First-principles data

DFT (PBEsol) run on Ru3Ni2GeSi4 (space group Amm2) finished: enthalpy of formation = -0.5 eV/atom
r2SCAN meta-GGA run on Mg3Y4Sn (space group R-3m) finished: enthalpy of formation = -0.3 eV/atom
DFT (PBEsol) run on Sc2Ir3Sn2 (space group R3m) finished: enthalpy of formation = -0.8 eV/atom
r²SCAN+rVV10 run on TiWNiCu (space group Pm) (remark: doubtful: it includes the strain energy of another functional's geometry) finished: enthalpy of formation = 0.0 eV/atom
DFT (PBEsol) run on PdAuIn2 (space group P-3m1) finished: enthalpy of formation = -0.3 eV/atom
GAM run on RuCu6Pd2 (space group Immm) (remark: doubtful: it includes the strain energy of another functional's geometry) finished: enthalpy of formation = 0.1 eV/atom
r2SCAN meta-GGA run on TaWN (space group P4/nmm) finished: enthalpy of formation = -0.8 eV/atom
DFT (PBEsol) run on ordered Ba0.5Ca0.5Zn (space group R3m) finished: enthalpy of formation = -0.2 eV/atom
vdW-DF3-opt1 run on SrCaN4 (space group C2) finished: enthalpy of formation = -0.8 eV/atom
HSE06 hybrid DFT run on HgInGa4Se8 (space group P-42m) (remark: doubtful: it includes the strain energy of another functional's geometry) finished: enthalpy of formation = -0.6 eV/atom
PET-OMat-S (machine-learned potential) run on TaAu (space group P4/mmm) finished: enthalpy of formation = 0.0 eV/atom
MACE-MPA-0 (machine-learned potential) run on V3IrNi3Si5 (space group R3m) finished: enthalpy of formation = -0.3 eV/atom